Computed values

adsorbate-free Cu(100), band of the symmetric Cu-N stretch of N bonded to two C and two Cu (mixed with the motion of the slab's own bonds; one mode per cell) at the reacting site after the step SiMe3(NMe2) → SiMe3* + NMe2*, 1.0 nm² cell by r²SCAN+rVV10 (remark: not checked against measurements; the product may have lower forms) => infrared intensity (per cell, field normal to the surface) 1.7 km/mol
Si at an Zr site in a-ZrB2, mean over sites by DFT-r2SCAN (remark: a learned potential made the glass) => Bader charge of Si 0.54 e, Bader volume of Si 14.1 Å³, magnetic moment of Si 0 μB, distance from Si to its nearest atom 2.09 Å
SiO2 on Si0.75Ge0.25(110) with the in-plane lattice parameter of the Si0.75Ge0.25 fixed to that of Si, Si dangling bond (backed by three Si, a centre of the Pb family) with added O near the interface, 0.8 Å into the Si0.75Ge0.25 from interface 2 by DFT-HSE06 (remark: one site in one model; the passivant also bonds to other atoms; the defect moves or rebonds away from this site) => net spin moment (charge state +1) 0.00 μB, length of the O atom's shortest bond, to Si (charge state +1) 1.591 Å, intrinsic atomic orbital (IAO) charge of the O atom (charge state +1) -0.86 e
gaseous Ta(iPr)Cl4, name: tetrachloro(isopropyl)tantalum by binary-encounter-Bethe (BEB) theory on G0W0 levels//ωB97X-D3(BJ) (remark: not checked against measurements) => peak total electron-impact ionization cross section 27.1 Å², electron energy at the peak of the ionization cross section 70 eV
elemental ruthenium (Ru) (space group P63/mmc, no. 194), interstitial Ar diffusion, in the slowest direction, along [001] by r²SCAN + harmonic transition-state theory (remark: not checked against measurements; the small cell strains the interstitial, raising its energy; the small cell strains the saddle, raising its energy; most of the impurity would be trapped at vacancies, so a measured diffusivity would be lower) => log10 of the diffusivity in m²/s (100 °C) -20.0, log10 of the diffusivity in m²/s (400 °C) -13.9, log10 of the diffusivity in m²/s (800 °C) -11.1, activation energy of diffusion (Arrhenius slope at 400 °C) 1.01 eV, log10 of the diffusion prefactor D0 in m²/s (400 °C) -6.4
reaction Pt(Cp)* → Pt* + (Cp)* on Pt(111) by RPBE//rev-vdW-DF2 (remark: this method puts whole depositions too far uphill) => reaction energy (each species adsorbed separately) 0.80 eV
bare amorphous Al2O3 substrate, surface Al atom (bonded to 3 O, and to S of the adsorbate; 0.2 Å below the adsorbate-free surface's top heavy atom) beside intact adsorbed EtSH, coverage 0.90 per nm² by HSE06 ΔSCF on r²SCAN+rVV10 geometries (remark: its lab check passed, but had no case like this; one small patch, and a learned potential made the glass; its calibration, in a metal, may not carry over; at best metastable, as a reacted form is lower) => core-level Al 2p3/2 binding energy (from the vacuum level of the adsorbate-free surface, calibrated to one measured line) 79.29 eV
Mg-substituted BaTiO3 perovskite (1 Mg replacing Ti, 1 O vacancy, 8-f.u. cell), lowest arrangement found, stress-free, space group Cm, pseudocubic axes a ≤ b ≤ c by r²SCAN+rVV10 (remark: not checked against measurements; the cell is polar, so this may be a frozen ferroelectric's response; includes local shifts around the defects) => ionic polarization from formal charges 13.7 μC/cm²
gas-phase dissociative electron attachment e⁻ + Al(EtCp)Me2 → Al(EtCp)Me + CH3⁻ by CCSD(T)//ωB97X-D3(BJ) (remark: not checked against measurements) => thermochemical threshold energy at 0 K 3.24 eV
reaction HfCp2Cl2* → HfCpCl2* + (Cp)* on Si-terminated HfSi(210) (axes b < c < a) by optB88-vdW//rev-vdW-DF2 (remark: this method puts whole depositions too far uphill) => reaction energy (each species adsorbed separately) -0.78 eV
alpha-quartz germanium(IV) oxide (space group P3121, no. 152), Li atom occupying a Ge lattice site by DFT-HSE06 (remark: a charge may not be stable) => zero phonon line (electron capture at charge 0) 2.95 eV, relaxation energy (electron capture at charge 0) 1.29 eV, mean phonon energy (electron capture at charge 0) 71 meV, lower bound on the Huang Rhys factor (electron capture at charge 0) 18.1, classical barrier to nonradiative capture (electron capture at charge 0) 0.53 eV, emission peak if radiative (electron capture at charge 0) 1.66 eV
second transition state in the aqueous cleavage of the Si-C bond of SiF3-C2H5 (a cluster model of a low-k film, as made or after a plasma) by acid hydrolysis with H3O⁺, 3 further explicit waters, etchant at 1 mol/L, associative path; at this point: Si-O forms, Si-C breaks and 3 H transfers by B3LYP-D4/C-PCM => Si-C distance (bond to the leaving group) 2.028 Å, magnitude of the imaginary frequency 1234 cm-1, Si-O distance (forming bond) 3.033 Å, angle between the forming bond and the bond to the leaving group 59 degrees
amorphous Ga-Zn oxide (Ga:Zn = 1:5), O atom (bonded to 2 Ga and 2 Zn; 3.87 Å from the defect) at interstitial H (charge -1; as H on metal; nearest metals Zn at 1.6 Å, Zn at 1.8 Å, Zn at 3.1 Å, Zn at 3.2 Å and Ga at 3.3 Å) by DFT-r2SCAN (remark: not checked against measurements; a learned potential made the glass; usually not the lowest form at this charge; without the cell's charged background, about 0.2 eV higher per unit of positive charge; with the core hole its sign may differ) => initial-state O 1s binding-energy shift (relative to its element's mean in the defect-free film) 0.46 eV, initial-state O 1s binding-energy shift (relative to the same atom without the defect) -0.01 eV
Mo3Si (space group Pm-3n), interstitial C, most stable site, C next to 1 Si and 1 Mo, C taken from CH4 with release of H2 by PBEsol on rescaled r²SCAN geometries (remark: not checked against measurements) => solution energy (without zero-point energy) 4.87 eV, solution energy (with zero-point energy from r2SCAN) 4.32 eV
gallium monoarsenide (GaAs) (space group F-43m, no. 216), Au substituting for Ga at the Ga core of a 30° Shockley partial, Burgers vector 1/6⟨112⟩, line along ⟨110⟩, glide plane (111), core structure: glide set, with its core atoms paired along the line, one defect per 16.0 Å of line by HSE06 on r²SCAN geometries (remark: the same calculation in r2SCAN missed its lab check in Si) => binding energy to the dislocation (positive if they attract, Fermi level 0.42 eV above the valence band) 1.50 eV, binding energy to the dislocation (positive if they attract, Fermi level 1.27 eV above the valence band) 0.11 eV
m-ZrO2 (001) slab in vacuum (P21/c, 6 cation layers), 2×1 cell, bare, doped with 1 N for O and 1 F for O per 54 Å² cell, dopants in the outermost cation layer by PBEsol on r²SCAN+rVV10 geometries (remark: not checked against measurements) => solution energy (taking up HF and NH3 and giving off H2O) 0.905 eV per N, change on doping in the vacuum-level step (face near the dopants minus far face) -0.26 eV